Calculated properties

When the gas-phase ion-pair formation e⁻ + Nb(NtBu)(NEt2)2 → Nb(NtBu)(NEt2)⁻ + NEt2⁺ (rearranged) + e⁻ is calculated with PBE0-D3(BJ)//ωB97X-D3(BJ) (remark: not checked against measurements; a ground state's spin is unsure), the thermochemical threshold energy at 0 K is 8.34 eV.
When perovskite SrTiO3:Zr (1 Zr_Ti per 4 f.u.) (P1 phase in a (001) film epitaxially constrained to the SrMoO3 lattice, referred to pseudocubic axes a ≤ b) is calculated with PBEsol on r2SCAN+rVV10 geometries (remark: this method missed its lab check; for one orientation of the dopants), the optical permittivity along a is 5.55, the optical permittivity along b is 5.56 and the optical permittivity along c is 5.50.
When the gas-phase reaction AlMeCl2(NMe3) → AlMeCl2 + NMe3 is calculated with r2SCAN-D4//PBE0-D3(BJ) (remark: this method missed its lab check), the bond dissociation enthalpy at 298 K is 153.8 kJ/mol.
We ran harmonic transition-state theory on RPBE//rev-vdW-DF2 on the reaction CH3C(C)CH2* → CH3C(C)CH* + H* on Ir(111) and found that its log10 of the forward rate constant in s⁻¹ (200 °C) is 6.5, its log10 of the forward rate constant in s⁻¹ (300 °C) is 7.7, its log10 of the forward rate constant in s⁻¹ (400 °C) is 8.5 and its log10 of the backward rate constant in s⁻¹ (300 °C, per site at unit coverages) is 7.4.